First-principles data

With r²SCAN, we obtain for Sm5Pt2Pb in I4/mcm a shear modulus of 20 GPa and a Young's modulus of 54 GPa.

Calculations on Ti₂TaMo₃Ru in Pnma with r²SCAN yield a shear modulus of 84 GPa and a Young's modulus of 224 GPa.

Calculations on CaCrTeO₆ in P3̄1c with r²SCAN yield a shear modulus of 55 GPa and a Young's modulus of 142 GPa.

Calculations on Pd₆AuAl in C2/m with r²SCAN yield a shear modulus of 42 GPa and a Young's modulus of 117 GPa.

Calculations on CoRh₂Zn in Fm3̄m with r²SCAN yield a shear modulus of 80 GPa and a Young's modulus of 213 GPa.

Calculations on TlYSe₂ in R3̄m with r²SCAN yield a shear modulus of 25 GPa and a Young's modulus of 64 GPa.

Calculations on NaLi3Mg4Sb4O16 in I-42d with r²SCAN yield a shear modulus of 61 GPa and a Young's modulus of 153 GPa.

Calculations on perovskite CaMnO₃ in Pnma with r²SCAN yield a shear modulus of 114 GPa and a Young's modulus of 288 GPa.